formula & theory & remark & theoretical Tauc gap [eV] \\
\hline
melt-quenched amorphous Te44S30Sb19Ge7 & r²SCAN with HSE06's shift & a learned potential made the glass; this method failed a lab check: Tauc gap, between like materials & 0.791 \\